Calculated properties

When thermal ALD of tungsten films on W(110) from WF6, with CH3CH(CH3)OH as the second reactant (doses: 10 Pa for 2 s then 100 Pa for 10 s, with 5 s purges) is calculated with a mean-field microkinetic model on r²SCAN+rVV10//rev-vdW-DF2 (worse than guessing on published processes) (remark: this model missed its lab check; no growth of W, with solid C favoured; that may be false, as this functional puts deposition too far uphill), the net W growth per cycle at 400 °C is 0.00 atoms/nm².